rhombohedral AgBiSe2, Sb at the Se position, 7.14% Sb substitution | PBEsol | a 4.146 angstrom | unit cell dimension c 19.27 angstrom | average distance from the dopant site to its 6 nearest neighbors 2.932 angstrom | ΔV_atom/V_atom 0.593 %
PtCu5 [No. 12] | PBE | a 4.529 angstrom | b lattice parameter 7.875 angstrom | unit cell dimension c 4.510 angstrom | calculated density 11.19 g/cm³ | mean nearest-neighbour distance 2.599 angstrom | β (conventional cell) 108.9 degrees
YScN2 [C2/m], (010) surface, 8.3 Å film | PBEsol | E_vac − E_CBM 2.70 eV
Zr2Sn2SSe7 [No. 8], two-dimensional structure, 1L | PBE+D3(BJ) | electronic DOS in a window of about ±0.2 eV centered on the Fermi energy 0.188 states/eV per atom
(110) zinc-blende GaAs surface, slab thickness = 10.0 Å | PBEsol | ionization potential (IP) 4.95 eV [expt.: ionisation energy 5.47 eV ((110) face, 300 K, photoelectric threshold)]
(11-20) Pb3Cd2S3Te2 surface [No. 160], slab thickness = 6.3 Å | PBEsol | mean nearest-neighbour distance 2.689 angstrom | film thickness (nucleus to nucleus) 4.580 angstrom | minimum interatomic distance 2.419 angstrom
Sn2CGe [P-4m2], neutral C vacancy, 32-atom cell | PBE+D3(BJ) | electronic DOS in a window of about ±0.4 eV centered on the Fermi energy 0.301 states/eV per atom
(0001) hexagonal WSi2 surface, slab thickness = 11.0 Å | PBE (remark: doubtful: it includes the strain energy of another functional's geometry) | surface formation energy 1.94 J/m2
InGaNAs [No. 156] | PBE | a 3.704 angstrom | unit cell dimension c 6.637 angstrom | calculated density 5.760 g/cm³ | mean nearest-neighbour distance 2.279 angstrom | minimum interatomic distance 2.188 angstrom
In3P2As [P3m1] | PBE | a 4.257 angstrom | unit cell dimension c 10.43 angstrom
(111) vacancy-ordered double perovskite Rb2PdCl6 surface [No. 225], slab thickness = 22.7 Å | HSE06 | theoretical Eg 2.40 eV
(100) theta-Al2Cu surface, slab thickness = 12.2 Å | PBE | electronic DOS in a window of about ±0.2 eV centered on the Fermi energy 0.414 states/eV per atom
(100) ordered Hf0.5Ti0.5O2 surface [No. 31], slab thickness = 7.8 Å | TPSS | ionization potential (IP) 7.39 eV
MoGeSi [I4mm], (110) surface, 11.6 Å film | PBE | work function Φ 4.18 eV
InGaTe2 [P63mc], sheet, 3 layers | r²SCAN+rVV10 (remark: doubtful) | ionization potential (IP) 4.90 eV
Ni2Al5 [No. 194] | SevenNet-l3i5 (machine-learned potential) | formation energy -0.45 eV atom⁻¹